Calculated properties

[DFT (PBEsol)] Ni₅Sn₇ (I4mm), Bi_Sn defect (site 3 of 3), 1 out of 21: density of states within about 0.4 eV of the Fermi level = 0.471 states/eV per atom
[r2SCAN meta-GGA] Co₂CuAl₂ (R3̄m), Ga_Co defect, 1 out of 14: substitution energy = -0.38 eV